Simulation summary

We ran DFT-r2SCAN on the (100) surface plane of CuPd7As2 [I4/mmm] (film thickness 4.0 Å) and found that its mean distance to the nearest neighbour is 2.467 Å, its distance between the film's outermost nuclei is 2.782 Å and its shortest distance between two atoms is 2.429 Å.